Benchmark for Cs2SnS14 (P21/c)

Band gap
- calculated, r2SCAN+rVV10: 1.78 eV
- calculated, HSE06: 2.43 eV
- measured: 2.44 eV

Density
- calculated, r2SCAN+rVV10: 2.95 g/cm³
- measured: 2.92 g/cm³ (monoclinic, single crystal, X-ray density)